## In2HgGeP4 (No. 121)
HSE06 results
cell volume per atom: 24.0 Å^3/atom

## TmGeO (No. 186)
Meep, on r²SCAN with the gap of HSE06 results
wire grid polarizer contrast ratio at 365 nm: 38.5 dB
wire-grid polarizer transmittance at 365 nm: 58 %